First-principles data

Experimentally, MgAl2O4 (Fd-3m) has a thermal conductivity of 15 W/(m K) (ceramic) and a thermal conductivity of 0.15 W/(cm K) (spinel, single crystal, 298 K). With Boltzmann equation in PET-MAD, on a structure that the potential relaxed and DFT didn't, we obtain for magnesium aluminium oxide (Fd-3m) (temperature: 300) a relative weight of the Wigner coherence term in κ_lat at 300 K (BTE with an ML interatomic potential) of 3.38 %, a four-phonon scattering fraction for heat-carrying phonons at 300 K (BTE, MLIP) of 2.2 %, a mean free path above which phonons carry half of the heat at 300 K (Boltzmann transport, machine-learned potential) of 69.8 nm, a MLIP lattice thermal conductivity in the a direction at 300 K from the phonon BTE of 33.72 W/m·K, a κ_lat along the b axis at 300 K from the phonon Boltzmann equation with a machine-learned potential of 33.72 W/m·K and a c-axis phonon thermal conductivity κph at T = 300 K (Boltzmann transport equation, MLFF) of 33.72 W/m·K.
Calculations on orthorhombic zinc silicon nitride (temperature: 300) with Boltzmann equation in PET-MAD, on a structure that the potential relaxed and DFT didn't yield a relative weight of the Wigner coherence term in κ_lat at 300 K (BTE with an ML interatomic potential) of 0.47 %, a four-phonon scattering fraction for heat-carrying phonons at 300 K (BTE, MLIP) of 3.0 %, a mean free path above which phonons carry half of the heat at 300 K (Boltzmann transport, machine-learned potential) of 606.2 nm, a MLIP lattice thermal conductivity in the a direction at 300 K from the phonon BTE of 53.69 W/m·K, a κ_lat along the b axis at 300 K from the phonon Boltzmann equation with a machine-learned potential of 47.75 W/m·K and a c-axis phonon thermal conductivity κph at T = 300 K (Boltzmann transport equation, MLFF) of 49.70 W/m·K.
With Boltzmann equation in PET-OMat, on a structure that the potential relaxed and DFT didn't, we obtain for ZnPmAsO (P4/nmm) (temperature: 300) a relative weight of the Wigner coherence term in κ_lat at 300 K (BTE with an ML interatomic potential) of 2.80 %, a four-phonon scattering fraction for heat-carrying phonons at 300 K (BTE, MLIP) of 7.2 %, a mean free path above which phonons carry half of the heat at 300 K (Boltzmann transport, machine-learned potential) of 13.9 nm, a MLIP lattice thermal conductivity in the a direction at 300 K from the phonon BTE of 5.68 W/m·K, a κ_lat along the b axis at 300 K from the phonon Boltzmann equation with a machine-learned potential of 5.68 W/m·K and a c-axis phonon thermal conductivity κph at T = 300 K (Boltzmann transport equation, MLFF) of 2.28 W/m·K.
With Boltzmann equation in PET-MAD, on a structure that the potential relaxed and DFT didn't, we obtain for AlGaCu₂S₄ (I-4) (temperature: 300) a relative weight of the Wigner coherence term in κ_lat at 300 K (BTE with an ML interatomic potential) of 2.57 %, a four-phonon scattering fraction for heat-carrying phonons at 300 K (BTE, MLIP) of 15.7 %, a mean free path above which phonons carry half of the heat at 300 K (Boltzmann transport, machine-learned potential) of 205.2 nm, a MLIP lattice thermal conductivity in the a direction at 300 K from the phonon BTE of 5.46 W/m·K, a κ_lat along the b axis at 300 K from the phonon Boltzmann equation with a machine-learned potential of 5.46 W/m·K and a c-axis phonon thermal conductivity κph at T = 300 K (Boltzmann transport equation, MLFF) of 5.49 W/m·K.